Simulation summary

Ba$_{3}$Th$_{3}$Cu$_{6}$Sb$_{8}$ (space group #146) | r2SCAN+rVV10 | theoretical band-gap energy: 0.54 eV
NbAsO$_{4}$ (space group #33) | r2SCAN | bulk modulus: 66 GPa
Ga$_{3}$Te$_{2}$Se (space group #63), temperature: 900, bands: hse06, carriers: electrons, doping: 19 | strained cells' levels (r2SCAN, without spin-orbit coupling) | electron deformation potential: 2.5 eV
V$_{2}$SiO$_{5}$ (space group #2) | r2SCAN+U | bulk modulus: 161 GPa
Tl$_{2}$HgSe$_{2}$ (space group #139) | r2SCAN+rVV10 | ΔH$_{f}$: -0.24 eV atom⁻¹
Sr6PbFe4O10Br4Cl2 (space group P-4m2), (001) surface | r2SCAN+U | surface formation energy: 0.05 J m⁻²
LaMgZnNbN$_{4}$ (space group #9) | r2SCAN | ΔH$_{f}$: -1.02 eV atom⁻¹
Mg2C3 (space group Pnnm) | r2SCANh | static ε$_{r}$: 10.0